Simulation summary

| Crystal | System | Theory | Remark | Mean length of the stretching bonds [Å] | Cartesian force constant between the bond's two atoms (along the bond) [eV/Å²] | Share of the named motion in the band [%] |
|---|---|---|---|---|---|---|
| amorphous SiO<sub>2</sub> surface with 4.1 OH groups per nm² | band of the Ru-C stretch of CH bonded to two C and Ru (the lower in wavenumber of 2 such; one mode per cell) at the reacting site before the step O-H* + O-Ru(EtCp)* → (O)2Ru* + EtCpH (earlier: Ru(EtCp)(dmpd) binds at O-H and loses dmpd as Hdmpd; dmpd = 2,4-dimethylpentadienyl), cell covering 1.5 square nanometres | r²SCAN+rVV10 | one small patch, and a learned potential made the glass | 2.117 | 8.7 | 56 |